First-principles data

Calculations on CsGeSbI6 (No. 149) (at 3 GPa) with DFT (r2SCAN) yield a min. optical phonon freq. at Γ (imag. as negative) of -27.28 1/cm.

Calculations on Sb2SnSe5 (No. 1) with rVV10 (remark: doubtful) yield a m_h* (harmonic average over directions) of 1.069 m_0.

With AM05, we obtain for Bi4Rh4Se3S (No. 146) (remark: doubtful: the gap is so narrow that the bands may be inverted) a conduction-band effective mass of 0.35 m_0.

Calculations on SnSiGe2 (Pm) (+1% uniaxial strain along [010]) with DFT (PBEsol) yield a volume per atom of 25 Å³ per atom.

Calculations on Hg4SSe2Te (No. 123) with DFT (PBEsol) (remark: without LO-TO splitting) yield a highest-frequency Γ mode without LO–TO splitting of 215 1/cm.

Calculations on InCoIrLu (No. 216) with hybrid DFT (HSE06) yield a volume per atom of 17 Å³ per atom.

Calculations on AlPSnS (P3m1) with vdW-DF3-opt1 yield a volume per atom of 24 Å³ per atom.

With hybrid DFT (HSE06), we obtain for CaNbP (P4/nmm) a DOS near E_F (about ±0.2 eV) of 0.638 states/eV per atom.